Simulation summary

bare (10-10) face of beta-Si3N4, surface N atom (bonded to 4 Si; 1.9 Å below the adsorbate-free surface's top heavy atom) beside intact adsorbed aniline, surface coverage 0.76 nm⁻² / r2SCAN ΔSCF on r2SCAN+rVV10 geometries (remark: its lab check passed, but had no case like this; at best metastable, as a reacted form is lower; a bond of the surface opens) / core-level N 1s binding energy (from the vacuum level of the adsorbate-free surface, calibrated to one measured line): 404.18 eV / core-level N 1s binding-energy shift (relative to the substrate's own line): 0.67 eV / initial-state part of the N 1s shift (relative to the substrate's own line): 1.12 eV / final-state (screening) part of the N 1s shift (relative to the substrate's own line): -0.45 eV
bare TiN(100) surface, surface N atom (bonded to 5 Ti, and to Al of the adsorbate; level with the adsorbate-free surface's top heavy atom) beside the adsorbed product of the step AlCl3 → AlCl2* + Cl*, surface coverage 0.86 nm⁻² / r2SCAN ΔSCF on r2SCAN+rVV10 geometries (remark: its lab check passed, but had no case like this; the product may have lower forms) / core-level N 1s binding energy (from the Fermi level, calibrated to one measured line): 397.01 eV / core-level N 1s binding-energy shift (relative to the substrate's own line): -0.21 eV / initial-state part of the N 1s shift (relative to the substrate's own line): -0.21 eV / final-state (screening) part of the N 1s shift (relative to the substrate's own line): 0.00 eV
pristine NiSi(010) in the Pnma setting with b as the smallest lattice parameter, N atom (bonded to H, C and Si, and to Si of the surface) of intact adsorbed SiH2(NHtBu)2, surface coverage 0.44 nm⁻² / PBEsol ΔSCF on r2SCAN+rVV10 geometries (remark: its lab check passed, but had no case like this; the thin slab distorts; the surface is metastable, as it has a lower form) / core-level N 1s binding energy (from the Fermi level, calibrated to one measured line): 399.48 eV
sandwich of non-crystalline SiO2 between ruthenium (0001) slabs enriched in oxygen by 1.1 atoms per nm², added N atom (bonded to 2 Si at 1.65 Å with an angle of 135°; 4.4 Å into the amorphous SiO2 from the electrode's outer plane) at N on O's site (4.4 Å into the amorphous SiO2 from the electrode's outer plane) in a stack / r2SCAN ΔSCF (remark: atoms' shifts narrowly missed their lab check; one small model of the interface; the oxide's binding energies are probably too high) / core-level N 1s binding energy (from the Fermi level, calibrated to one measured line): 394.24 eV
fluorinated monoclinic HfO2(-111) surface (18.3 F/nm²), N atom (bonded to 2 C and Hf, and to Hf of the surface) of intact adsorbed Hf(NEtMe)4, surface coverage 0.76 nm⁻² / PBEsol ΔSCF on r2SCAN+rVV10 geometries (remark: its lab check passed, but had no case like this; the surface is metastable, as it has a lower form; a bond of the surface opens) / core-level N 1s binding energy (from the vacuum level of the adsorbate-free surface, calibrated to one measured line): 405.15 eV
Ge(100)-(2×1), with one OH and one H on each dimer, and every OH on the same side of the row, N atom (in C4H13N2Si; bonded to 2 C and Si; accepting an H bond from O) of the adsorbed product of the step O-H* + SiH(NMe2)3 → O-SiH(NMe2)2* + HNMe2, coverage 0.78 per nm² / r2SCAN ΔSCF on r2SCAN+rVV10 geometries (remark: its lab check passed, but had no case like this; the product may have lower forms) / core-level N 1s binding energy (from the vacuum level of the adsorbate-free surface, calibrated to one measured line): 403.48 eV
Ru(0001) with 1 ML of H in fcc sites, N atom (in C8H22N2Si; bonded to H, C and Si) of reacted SiH2(NHtBu)2 (turned into C8H23N2Si (with H from the slab, on Ru)), surface coverage 0.63 nm⁻² / PBEsol ΔSCF on r2SCAN+rVV10 geometries (remark: its lab check passed, but had no case like this; other products may be lower) / core-level N 1s binding energy (from the Fermi level, calibrated to one measured line): 398.56 eV
hydroxylated α-Al2O3(0001) (15.3 bridging OH/nm²), N atom (in a molecule with no bond to the surface; bonded to 2 C and Hf; one of 4 alike) of intact adsorbed Hf(NEt2)4, surface coverage 0.73 nm⁻² / PBEsol ΔSCF on r2SCAN+rVV10 geometries (remark: its lab check passed, but had no case like this) / core-level N 1s binding energy (from the vacuum level of the adsorbate-free surface, calibrated to one measured line): 402.05 eV
nitrided SiO2 on Si0.75Ge0.25(110) coherently strained to Si, N atom (bonded to 3 Si at 1.72 to 1.75 Å; 0.0 Å from the defect's centre; 0.2 Å into the Si0.75Ge0.25 from the interface) at an N dangling bond (backed by two Si) (charge 0; spin moment 1 μB; 0.2 Å into the Si0.75Ge0.25 from the interface) in a stack / r2SCAN ΔSCF on HSE06 geometries (remark: atoms' shifts narrowly missed their lab check; one small model of the interface; the mean of any spin-split line; the defect has rebonded away from its first site) / core-level N 1s binding energy (from the valence band maximum of Si0.75Ge0.25, calibrated to one measured line): 397.34 eV
bare AlN(10-10) surface, surface N atom (bonded to 4 Al; 0.1 Å below the adsorbate-free surface's top heavy atom; one of 2 alike) beside reacted hexafluorobutadiene (split into 3 × F (on Al) and C4F3 (on Al and N)), surface coverage 1.08 nm⁻² / HSE06 ΔSCF on r2SCAN+rVV10 geometries (remark: its lab check passed, but had no case like this; other products may be lower) / core-level N 1s binding energy (from the vacuum level of the adsorbate-free surface, calibrated to one measured line): 400.76 eV / core-level N 1s binding-energy shift (relative to the substrate's own line): -0.37 eV
hydroxylated m-ZrO2(-111) slab with 4.5 bridge-bonded OH per nm² of surface, N atom (bonded to 2 C and Ti; one of 2 alike) of intact adsorbed Ti(NMe2)4, surface coverage 0.75 nm⁻² / HSE06 ΔSCF on r2SCAN+rVV10 geometries (remark: its lab check passed, but had no case like this; a bond of the surface opens) / core-level N 1s binding energy (from the vacuum level of the adsorbate-free surface, calibrated to one measured line): 402.52 eV
bare Cu(111), N atom (bonded to 2 C and Si) of intact adsorbed SiH2(NMe2)2, coverage 1.14 per nm² / r2SCAN ΔSCF on r2SCAN+rVV10 geometries (remark: its lab check passed, but had no case like this; the hole is probably overscreened in this small cell) / core-level N 1s binding energy (from the Fermi level, calibrated to one measured line): 398.67 eV
Si0.5Ge0.5(100)-(2×1) with the dangling bond of every dimer atom saturated by one H, N atom (in C6H18AlN3; bonded to 2 C and Al; one of 2 alike) of reacted Al(NMe2)3 (inserted into a surface Ge-Si bond), surface coverage 0.82 nm⁻² / PBEsol ΔSCF on r2SCAN+rVV10 geometries (remark: its lab check passed, but had no case like this; one random arrangement of the alloy; other products may be lower) / core-level N 1s binding energy (from the vacuum level of the adsorbate-free surface, calibrated to one measured line): 402.23 eV
α-cristobalite SiO2(101) with 4.9 single silanols per nm², N atom (in C2H7NOSb; bonded to 2 C and Sb; accepting an H bond from O) of the adsorbed product of the step O-Sb(NMe2)2* + H2O → O-Sb(NMe2)(OH)* + HNMe2 (earlier: Sb(NMe2)3 binds at O-H and loses NMe2 as HNMe2), coverage 0.61 per nm² / PBEsol ΔSCF on r2SCAN+rVV10 geometries (remark: its lab check passed, but had no case like this; the product may have lower forms; less sure, as electrons probably drifted into a level that the hole pulls down) / core-level N 1s binding energy (from the vacuum level of the adsorbate-free surface, calibrated to one measured line): 404.78 eV
hydroxyl-covered hexagonal La2O3(0001) bearing 10.0 OH groups per square nanometer, N atom (in C6H16N2Zr; bonded to 2 C and Zr; accepting an H bond from O; one of 2 alike) of the adsorbed product of the step O-H* + O-Zr(NEtMe)3* → (O)2Zr(NEtMe)2* + HNEtMe (earlier: Zr(NEtMe)4 binds at O-H and loses NEtMe as HNEtMe), surface coverage 0.83 nm⁻² / PBEsol ΔSCF on r2SCAN+rVV10 geometries (remark: its lab check passed, but had no case like this; one of several forms of this termination; the surface is metastable, as it has a lower form; the product may have lower forms; a little less sure, as it converged slowly) / core-level N 1s binding energy (from the vacuum level of the adsorbate-free surface, calibrated to one measured line): 400.93 eV
OH-terminated anatase TiO2(001) (4.7 terminal OH nm⁻²), N atom (in C2H8NOTi; bonded to H, 2 C and Ti; donating an H bond to O) of the adsorbed product of the step (O)2Ti(NMe2)2* + H2O → (O)2Ti(NMe2)(OH)* + HNMe2 (earlier: Ti(NMe2)4 binds at O-H and loses NMe2 as HNMe2, then the grafted group loses NMe2 as HNMe2 to another O-H), surface coverage 0.78 nm⁻² / r2SCAN ΔSCF on r2SCAN+rVV10 geometries (remark: its lab check passed, but had no case like this; the real surface's full reconstruction is left out; one NMe2 had taken a further hydrogen beforehand, which the equation doesn't show; the product may have lower forms) / core-level N 1s binding energy (from the vacuum level of the adsorbate-free surface, calibrated to one measured line): 406.03 eV
bare GaN(10-10) surface, surface N atom (bonded to 3 Ga, and to Al of the adsorbate; 0.1 Å above the adsorbate-free surface's top heavy atom) beside intact adsorbed AlMe2(OiPr), surface coverage 1.01 nm⁻² / PBEsol ΔSCF on r2SCAN+rVV10 geometries (remark: its lab check passed, but had no case like this; at best metastable, as a reacted form is lower) / core-level N 1s binding energy (from the vacuum level of the adsorbate-free surface, calibrated to one measured line): 402.16 eV / core-level N 1s binding-energy shift (relative to the substrate's own line): 0.08 eV
(0001) face of wurtzite-structure ZnO after hydroxylation, carrying 5.6 OH bridges per nm², N atom (in C5H14NOSn; bonded to 2 C and Sn, and to Zn of the surface) of the adsorbed product of the step O-Sn(iPr)(NMe2)2* + H2O → O-Sn(iPr)(NMe2)(OH)* + HNMe2 (earlier: Sn(iPr)(NMe2)3 binds at O-H and loses NMe2 as HNMe2), surface coverage 0.92 nm⁻² / PBEsol ΔSCF on r2SCAN+rVV10 geometries (remark: its lab check passed, but had no case like this; the slab has an unscreened polarization field; the slab's own field lowers the top's lines by roughly 0.2 eV against the substrate's; the product may have lower forms) / core-level N 1s binding energy (from the vacuum level of the adsorbate-free surface, calibrated to one measured line): 401.64 eV
clean (100) facet of the cubic polymorph of TaN (distorted structure), N atom (bonded to 2 C and Hf) of intact adsorbed Hf(NEtMe)4, surface coverage 0.65 nm⁻² / PBEsol ΔSCF on r2SCAN+rVV10 geometries (remark: its lab check passed, but had no case like this; the thin slab distorts; the surface is metastable, as it has a lower form; the slab is probably too thin, so it may be 0.4 eV off; the hole is probably overscreened in this small cell; a charge-transfer final state, so the main line may lie higher) / core-level N 1s binding energy (from the Fermi level, calibrated to one measured line): 399.10 eV / core-level N 1s binding-energy shift (relative to the substrate's own line): 0.46 eV